Nb₆Mo₅Al (space group No. 71) | PBEsol | volume: 16 Å³ per atom
MnRu₅Al₄ (space group No. 123), neutral missing Ru atom (site 2 of 3), supercell size: 40 atoms, reference: pure elements | PET-OMat-S (machine-learned potential) | defect formation energy: 2.0 eV
Hf2MoFe3 (space group R-3m) | PBEsol (remark: not the ground state) | lattice constant a: 5.045 Å | lattice constant c: 11.64 Å
Ga₆Se₃S₂ (space group No. 12) | PBEsol | lattice constant a: 6.522 Å | lattice constant b: 3.751 Å | lattice constant c: 17.52 Å | density: 5.617 g/cm³ | mean distance to the nearest neighbour: 2.629 Å | mean distance from Se to its 6 nearest neighbours: 2.707 Å
Mo₃Al₂C (space group No. 213), substitutional Hg on the Al site, 1-in-8 replacement | r2SCAN | density of states within about 0.4 eV of the Fermi level: 0.597 states/eV per atom
scheelite-type RbReO₄ | HSE06 | theoretical band gap: 6.0 eV
LuZn12 (space group C2/m), In substituting for Zn (10-fold site), 1 in 24 | r2SCAN | lattice constant a: 10.16 Å | lattice constant b: 8.735 Å | lattice constant c: 5.247 Å | mean distance from the doped site to its 10 nearest neighbours: 2.760 Å | change in volume per atom: 3.360 %
(110) rock-salt GaN surface, thickness t = 13.4 Å | HSE12 | ionization potential: 5.4 eV [measured: GaN (P63mc): ionisation energy = 7.5 eV (p-type; sum of electron affinity and band gap)]
(112̄0) CoCuIn₃ surface (space group No. 156), thickness t = 4.4 Å | PBEsol | surface energy: 1.0 J/m²
W₃TeO₁₂ (space group No. 148) | r2SCAN | onset of strong absorption (10 per μm): 2.886 eV | reflectance at 589 nm: 23.26 % | refractive index at 589 nm: 2.863 | extinction coefficient at 589 nm: 0.000 | refractive index at 193 nm: 1.178 | extinction coefficient at 193 nm: 1.279
Zr₂N₂Se (space group No. 194), substitutional Si on the N site, 1-in-16 replacement | BLYP (remark: doubtful) | net spin moment of the cell: 0.462 μB | largest spin moment on one atom: 0.092 μB
IrRhPd (space group P-3m1), (10-10) surface, 7.0 Å film | LDA | density of states within about 0.2 eV of the Fermi level: 1.505 states/eV per atom
CaCuO₂ (space group No. 123), neutral Li interstitial, supercell size: 32 atoms, reference: pure elements | r²SCAN+D4 | defect formation energy: 0.3 eV
ScTaRuIr (space group No. 216), neutral missing Ta atom, supercell size: 32 atoms, reference: pure elements | r2SCAN | defect formation energy: 0.8 eV
Sc₂Zn₃Ge (space group No. 69) | HSE06 | density of states within about 0.4 eV of the Fermi level: 0.443 states/eV per atom
Ca₂CdSbBr₃ (space group No. 123) | r2SCAN | reflectance at 589 nm: 19.56 % | refractive index at 589 nm: 2.499 | extinction coefficient at 589 nm: 0.429 | refractive index at 193 nm: 1.825 | extinction coefficient at 193 nm: 1.235